Simulation summary

Crystal & Space group & Theory & Result \\
\hline
Mg8Hg22BeRhSe32 & P1 & r²SCAN+rVV10 & E$_{f}$ -0.52 eV/atom \\
RaHfS3 & Pnma & HSE06 & calculated electronic band gap 1.82 eV \\